Calculated properties

Sc2Hf3N4 in P-3m1, No. 164, species: N2
functional: DFT-r2SCAN
average N2 desorption energy for complete release: 8.52 eV per molecule
maximum mass loss as N2: 8.2 %